DFT results

| Formula | Symmetry | Case | Method | Remark | Result |
|---|---|---|---|---|---|
| glassy InGaZnO₄ | - | O atom (neighbours Zn at 2.02 Å (which has 4 O), In at 2.13 Å (5 O), In at 2.14 Å (6 O), In at 2.27 Å (6 O)), defect-free, quenched sample 2 | HSE06 ΔSCF on r2SCAN geometries | not checked against measurements; a learned potential made the glass | O 1s binding energy relative to the average for oxygen in the defect-free film 0.24 eV |
| HfO₂ (orthorhombic, (100) orientation) on Al₂O₃ (amorphous) | - | O atom (bonded to 2 Al at 1.87 to 1.92 Å and 2 Hf at 2.17 to 2.21 Å; 0.4 Å into the orthorhombic HfO2 from the interface) in a stack | r2SCAN ΔSCF on HSE06 geometries | atoms' shifts narrowly missed their lab check; one small model of the interface | O 1s BE shift (vs. mean line inside orthorhombic HfO₂) 0.62 eV |
| amorphous In-Ga oxide (In:Ga = 1:2) | - | O atom (neighbours Ga at 1.90 Å (which has 4 O), Ga at 2.06 Å (5 O), Ga at 2.09 Å (5 O), In at 2.32 Å (6 O); 2.08 Å from the defect) at an O vacancy holding one H (charge +1; as H on metal; the missing O was bonded to 1 In and 3 Ga; nearest metals Ga at 2.1 Å, Ga at 2.1 Å, In at 2.2 Å, Ga at 2.4 Å and Ga at 3.2 Å) | LAK ΔSCF on r2SCAN geometries | not checked against measurements; a learned potential made the glass; without the cell's charged background, about 0.2 eV higher per unit of positive charge | O 1s binding energy relative to the average for oxygen in the defect-free film 0.83 eV |
| bare RuAl(110) | - | O atom (bonded to C, and to Ru of the surface; one of 2 alike) of intact adsorbed CoCp(CO)2, coverage 1.00 per nm² | PBEsol ΔSCF on r2SCAN+rVV10 geometries | not checked against measurements | core-level O 1s binding-energy shift (relative to O bonded to C in gaseous CoCp(CO)2, after adding the adsorbate-free surface's work function) -3.27 eV |
| a-HfO₂ on a-SiO₂ | - | O atom (bonded to 3 Hf at 1.99 to 2.07 Å; 3.7 Å from the defect's centre; 3.3 Å into the amorphous HfO2 from the interface) at an O vacancy (charge 0; 5.5 Å into the amorphous HfO2 from the interface) in a stack | HSE06 ΔSCF | atoms' shifts narrowly missed their lab check; one small model of the interface | EB − ⟨EB⟩ for O 1s (average taken inside the amorphous HfO₂ without the defect) -0.39 eV |
| amorphous indium-zinc oxide (1:5 In:Zn) | - | O atom (of those within 4 Å) whose 1s level changes most at an O vacancy holding one H (charge +1) | HSE06 ΔSCF on r2SCAN geometries | not checked against measurements; a learned potential made the glass; without the cell's charged background, about 0.2 eV higher per unit of positive charge; some sites include a lasting rearrangement of the glass | O 1s ⟨ΔEb⟩ over 6 sites (zero at the mean O binding energy of the film without defects) 0.00 eV; shift in O 1s core-electron binding energy (ΔCEBE) from the O average of the film without defects, minimum of 6 sites -0.88 eV; O 1s binding energy minus its mean over O atoms in the defect-free film, highest of 6 sites 0.68 eV |
| W(001)/orthorhombic Hf₀.₅Zr₀.₅O₂/W(001) stack with 6.0 extra O atoms per nm² | - | added O atom (bonded to 6 W at 1.96 to 2.52 Å; 3.0 Å into the electrode from the electrode's outer plane that the polarization points towards) at interstitial O (3.0 Å into the electrode from the electrode's outer plane that the polarization points towards) in a stack | LAK ΔSCF on r2SCAN geometries | atoms' shifts narrowly missed their lab check; one small model of the interface; the stack has a lower, rebuilt form; the shift's zero is unsure by a few tenths of an eV; includes this model's interface dipole | core-level O 1s binding-energy shift (relative to the mean line 3 to 5.5 Å from the metal in the orthorhombic Hf0.5Zr0.5O2 without the defect) 1.55 eV |
| corundum (Al₂O₃) | - | H-O pair (Hᵢ–Oᵢ), charge +1, atom: O with 1 H at 1.05 Å, 4 Al at 1.91 to 2.29 Å and 1 O at 2.39 Å, 1.1 Å from the defect | r2SCAN ΔSCF | such values missed their lab check | ΔBE(O 1s) vs. defect-free bulk 1.91 eV; O 1s initial-state CLS vs. defect-free bulk 1.91 eV; screening contribution to the O 1s binding-energy shift with respect to the pristine crystal 0.00 eV |
| MgO | Fm3̄m, #225 | N on the O site (NO), charge -1, atom: O with 6 Mg at 2.06 to 2.14 Å, 3.0 Å from the defect | PBEsol ΔSCF on r2SCAN geometries | such values missed their lab check | ΔBE(O 1s) vs. defect-free bulk -0.53 eV |
| monoclinic ZrO2 | P21/c | C on O's site next to a vacancy of O, charge -2, on the O site with 4 Zr at 2.15 to 2.27 Å, atom: O with 3 Zr at 2.00 to 2.18 Å, 2.6 Å from the defect | r2SCAN ΔSCF | such values missed their lab check | O 1s BE shift referenced to the same crystallographic site in the pristine host -0.68 eV; ΔEB(O 1s) relative to the perfect-crystal O site average -0.90 eV; initial-state term of ΔEB(O 1s) (defective minus perfect crystal, same site) -0.58 eV; final-state term of the O 1s CLS (referenced to the equivalent site in the defect-free bulk) -0.10 eV |
| monoclinic HfO₂ | - | interstitial Rh atom (Rhᵢ), charge +3, atom: O with 1 Rh at 2.02 Å and 3 Hf at 2.13 to 2.22 Å, 2.0 Å from the defect | r2SCAN ΔSCF | such values missed their lab check | O 1s BE shift referenced to the same crystallographic site in the pristine host 1.38 eV; ΔEB(O 1s) relative to the perfect-crystal O site average 1.14 eV; initial-state term of ΔEB(O 1s) (defective minus perfect crystal, same site) 1.64 eV; final-state term of the O 1s CLS (referenced to the equivalent site in the defect-free bulk) -0.26 eV |
| amorphous SiO2 with 4.1 Si-CH3 per nm² | - | O atom (in a molecule with no bond to the surface; bonded to H and P; donating an H bond to O; one of 2 alike) of intact adsorbed BuPO3H2, coverage 0.69 per nm² | r2SCAN ΔSCF on r2SCAN+rVV10 geometries | not checked against measurements; one small patch, and a learned potential made the glass | core-level O 1s binding-energy shift (relative to O bonded to H and P in gaseous BuPO3H2) -1.66 eV; initial-state part of the O 1s shift (relative to O bonded to H and P in gaseous BuPO3H2) -0.67 eV; final-state (screening) part of the O 1s shift (relative to O bonded to H and P in gaseous BuPO3H2) -0.99 eV |
| SiO₂/Si(111) | - | O atom (bonded to 2 Si at 1.60 to 1.72 Å with an angle of 129°; 2.3 Å from the defect's centre; 1.0 Å into the amorphous SiO2 from the interface) at interstitial H (charge -1; 0.5 Å into the amorphous SiO2 from the interface) in a stack | r2SCAN ΔSCF on HSE06 geometries | atoms' shifts narrowly missed their lab check; one small model of the interface | EB − ⟨EB⟩ for O 1s (average taken inside the amorphous SiO₂ without the defect) -2.10 eV |
| monoclinic Ga₂O₃ | - | C on the O site (CO), charge +4, on the O site with 3 Ga at 1.84 to 1.94 Å, atom: O with 1 C at 1.28 Å and 1 Ga at 2.17 Å, 1.3 Å from the defect | r2SCAN ΔSCF | such values missed their lab check | O 1s BE shift referenced to the same crystallographic site in the pristine host 3.10 eV; ΔEB(O 1s) relative to the perfect-crystal O site average 3.21 eV; initial-state term of ΔEB(O 1s) (defective minus perfect crystal, same site) 2.61 eV; final-state term of the O 1s CLS (referenced to the equivalent site in the defect-free bulk) 0.49 eV |
| diamond cubic Si | - | S-O pair (S_Si–Oᵢ), charge 0, atom: O with 2 Si at 1.65 to 1.70 Å, part of the defect | HSE06 ΔSCF on r2SCAN geometries | such values missed their lab check; one k-point can split like atoms by about 0.3 eV | O 1s XPS chemical shift vs. interstitial O (q = 0) -0.17 eV |
| amorphous HfO2 on amorphous In3GaZn2O8 | - | O atom (bonded to 1 Ga at 1.91 Å, 1 Hf at 2.09 Å and 2 In at 2.16 to 2.33 Å; 2.2 Å from the defect's centre; 1.1 Å into the amorphous In3GaZn2O8 from the interface) at an O vacancy (charge +2; 1.6 Å into the amorphous In3GaZn2O8 from the interface) in a stack | PBEsol ΔSCF on HSE06 geometries | atoms' shifts narrowly missed their lab check; one small model of the interface; includes a wider rearrangement of the stack | O 1s CLS vs. the same atom with the defect absent 0.83 eV; O 1s core-level shift in the initial-state approximation, with respect to the same atom in the absence of the defect 0.88 eV; final-state (screening) contribution to the O 1s binding energy shift relative to the same atom in the defect-free structure -0.05 eV |
| a-Al₂O₃ on a-InGa₃Zn₂O₈ | - | O atom (bonded to 1 Al at 1.84 Å and 2 Ga at 1.84 to 1.94 Å; 0.5 Å into the amorphous Al2O3 from the interface) in a stack | r2SCAN ΔSCF on HSE06 geometries | atoms' shifts narrowly missed their lab check; one small model of the interface; includes this model's interface dipole | O 1s core-level shift with respect to the mean binding energy in the a-InGa₃Zn₂O₈ interior 0.23 eV |
| cubic Y2O3 | Ia-3 | F on O's site, charge +1, atom: O with 4 Y at 2.18 to 2.35 Å, 4.6 Å from the defect | HSE06 ΔSCF on r2SCAN geometries | such values missed their lab check | ΔBE(O 1s) vs. defect-free bulk 0.46 eV |
| SiO₂ on Si₀.₅Ge₀.₅(001) biaxially strained to the Si lattice constant | - | O atom (bonded to 2 Si at 1.61 Å with an angle of 144°; 5.7 Å into the amorphous SiO2 from the interface) in a stack | PBEsol ΔSCF on HSE06 geometries | atoms' shifts narrowly missed their lab check; one small model of the interface; the alloy is an ordered stand-in | O 1s core-level shift with respect to the mean binding energy in the a-SiO₂ interior 0.00 eV; initial-state O 1s core-level shift with respect to the average line position inside the a-SiO₂ -0.06 eV; core-hole screening contribution to the O 1s shift with respect to the average line in the interior of the amorphous SiO₂ 0.06 eV |
| amorphous indium-gallium oxide (3:1 In:Ga) | - | O atom (neighbours In at 2.11 Å (which has 6 O), In at 2.17 Å (6 O), In at 2.17 Å (6 O)), defect-free, quenched sample 4 | HSE06 ΔSCF on r2SCAN geometries | not checked against measurements; a learned potential made the glass | O 1s binding energy relative to the average for oxygen in the defect-free film -0.46 eV |
| amorphous gallium-zinc oxide (1:5 Ga:Zn) | - | O atom (neighbours Zn at 1.97 Å (which has 4 O), Ga at 1.97 Å (5 O), Zn at 2.03 Å (5 O); 3.22 Å from the defect) at an O vacancy holding two H (charge 0; as two H on metals; the missing O was bonded to 2 Ga and 1 Zn; nearest metals Ga at 1.7 Å, Zn at 1.9 Å, Ga at 2.9 Å, Zn at 3.4 Å and Zn at 3.6 Å) | HSE06 ΔSCF on r2SCAN geometries | not checked against measurements; a learned potential made the glass; includes a lasting rearrangement of the glass | O 1s binding energy relative to the average for oxygen in the defect-free film -0.90 eV |
| Al₂O₃/cation-terminated In₀.₅Ga₀.₅As(001) | - | O atom (bonded to 3 Al at 1.75 to 1.98 Å; 2.6 Å from the defect's centre; 5.8 Å into the amorphous Al2O3 from the interface) at an O vacancy (charge 0; 4.5 Å into the amorphous Al2O3 from the interface) in a stack | PBEsol ΔSCF on HSE06 geometries | atoms' shifts narrowly missed their lab check; one small model of the interface; the alloy is an ordered stand-in | EB − ⟨EB⟩ for O 1s (average taken inside the amorphous Al₂O₃ without the defect) -0.36 eV; oxygen 1s chemical shift excluding final-state screening, referred to the average photoemission line inside the amorphous Al₂O₃ film without the defect 0.03 eV; final-state relaxation component of the oxygen 1s photoemission shift from the average line inside the amorphous Al₂O₃ before the defect is introduced -0.39 eV |
| AlN(0001) with three NH₂ and one NH₃ per four outermost Al atoms, one on each | - | O atom (in C5HF6O2, which has no bond to the surface; bonded to C; accepting an H bond from N; one of 2 alike) of reacted hexafluoroacetylacetone (enol) (split into C5HF6O2 (with no bond to the surface) and H (on N)), coverage 1.00 per nm² | r2SCAN ΔSCF on r2SCAN+rVV10 geometries | not checked against measurements; the slab has an unscreened polarization field; other products may be lower | core-level O 1s binding-energy shift (relative to O bonded to C in gaseous Hhfac) -3.96 eV; initial-state part of the O 1s shift (relative to O bonded to C in gaseous Hhfac) -2.80 eV; final-state (screening) part of the O 1s shift (relative to O bonded to C in gaseous Hhfac) -1.16 eV |
| simulation model 2 of a non-crystalline SiO₂ layer over non-crystalline InGaZnO₄ | - | O atom (bonded to 2 Si at 1.60 to 1.62 Å with an angle of 159°; 2.1 Å from the defect's centre; 2.5 Å into the amorphous SiO2 from the interface) at an O vacancy (charge 0; 0.4 Å into the amorphous SiO2 from the interface) in a stack | PBEsol ΔSCF on HSE06 geometries | atoms' shifts narrowly missed their lab check; one small model of the interface; includes a wider rearrangement of the stack; includes this model's interface dipole | EB − ⟨EB⟩ for O 1s (average taken inside the amorphous InGaZnO₄ without the defect) 1.51 eV; oxygen 1s chemical shift excluding final-state screening, referred to the average photoemission line inside the amorphous InGaZnO₄ film without the defect 0.05 eV; final-state relaxation component of the oxygen 1s photoemission shift from the average line inside the amorphous InGaZnO₄ before the defect is introduced 1.46 eV |
| amorphous In-Ga-Zn-O (In:Ga:Zn = 5:1:3) | - | O atom (of those within 4 Å) whose 1s level changes most at interstitial H (charge -1) | r2SCAN ΔSCF | not checked against measurements; a learned potential made the glass; without the cell's charged background, about 0.2 eV higher per unit of positive charge; some sites include a lasting rearrangement of the glass; most sites probably have a lower form | O 1s ⟨ΔEb⟩ over 16 sites (zero at the mean O binding energy of the film without defects) -0.45 eV; shift in O 1s core-electron binding energy (ΔCEBE) from the O average of the film without defects, minimum of 16 sites -0.94 eV; O 1s binding energy minus its mean over O atoms in the defect-free film, highest of 16 sites 0.43 eV; ΔEB(O 1s) averaged over the 3 sites with a first coordination shell of 2 In and 2 Zn, measured from the mean O value in the film without defects -0.50 eV; mean O 1s core-level binding-energy shift over the 3 sites bonded to 4 In (relative to the O mean in the defect-free film) -0.31 eV |
| O(2×2)/Ru(0001) surface with hcp-site O at 1/4 ML coverage | - | O atom (bonded to C, and to Ru of the surface; accepting an H bond from O) of intact adsorbed acetylacetone (enol), coverage 0.99 per nm² | PBEsol ΔSCF on r2SCAN+rVV10 geometries | not checked against measurements | core-level O 1s binding-energy shift (relative to O bonded to C in gaseous Hacac, after adding the adsorbate-free surface's work function) -0.44 eV |
| a-HfO₂ on a-InGaZnO₄ | - | O atom (bonded to 1 H at 0.97 Å and 2 In at 2.11 to 2.14 Å; bonded to the added H; 5.0 Å into the amorphous InGaZnO4 from the interface) at interstitial H (charge +1; 5.8 Å into the amorphous InGaZnO4 from the interface) in a stack | HSE06 ΔSCF | atoms' shifts narrowly missed their lab check; one small model of the interface; includes a wider rearrangement of the stack | EB − ⟨EB⟩ for O 1s (average taken inside the amorphous InGaZnO₄ without the defect) 1.19 eV |
| amorphous In-Ga-Zn-O (In:Ga:Zn = 4:2:3) | - | O atom (neighbours Ga at 1.91 Å (which has 5 O), Ga at 2.13 Å (5 O), Ga at 2.23 Å (5 O), In at 2.25 Å (5 O)), defect-free, quenched sample 6 | r2SCAN ΔSCF | not checked against measurements; a learned potential made the glass | O 1s binding energy relative to the average for oxygen in the defect-free film 0.22 eV |
| ZrO2/SiO2 on Si(001) | - | O atom (bonded to 3 Zr at 2.04 to 2.18 Å; 1.3 Å into the amorphous ZrO2 from the SiO2/ZrO2 interface nearest the channel's lower face) in a stack | PBEsol ΔSCF on HSE06 geometries | atoms' shifts narrowly missed their lab check; one small model of the interface; a final state kept from drawing electrons into an empty level; includes this model's interface dipole | ΔBE(O 1s) vs. the interior mean of the a-SiO₂ on the channel's top surface -1.49 eV; initial-state term of the O 1s XPS chemical shift, measured from the mean peak position within the amorphous SiO₂ layer on the upper channel surface -0.15 eV; final-state contribution to the O 1s core-level shift relative to the mean line inside the amorphous SiO₂ on the upper face of the channel -1.34 eV |
| wurtzite ZnO | P63mc | Hf on Zn's site, charge +2, atom: O with 1 Hf at 1.97 Å and 3 Zn at 2.08 Å, 2.0 Å from the defect | HSE06 ΔSCF on r2SCAN geometries | such values missed their lab check | ΔBE(O 1s) vs. defect-free bulk 1.70 eV |
| clean (001) face of TiSi₂ in the C54 structure | - | O atom (bonded to Ru, and to Ti of the surface; one of 2 alike) of intact adsorbed RuO4, coverage 0.64 per nm² | PBEsol ΔSCF on r2SCAN+rVV10 geometries | not checked against measurements; the thin slab distorts; the surface is metastable, as it has a lower form; partly dissociated, with a bond stretched by over 18%; at best metastable, as a reacted form is lower; a bond of the surface opens | O 1s binding energy plus the adsorbate-free surface's work function minus the 1s binding energy of O bonded to Ru in gaseous RuO₄ -6.06 eV |
| clean (100) surface of germanium with p(2×2) ordering of buckled dimers | - | O atom (bonded to H and C) of intact adsorbed HCOOH, coverage 0.78 per nm² | PBEsol ΔSCF on r2SCAN+rVV10 geometries | not checked against measurements; less sure, as electrons probably drifted into a level that the hole pulls down | O 1s core-level shift with respect to the O atom bound to H and C in gaseous HCOOH -1.83 eV |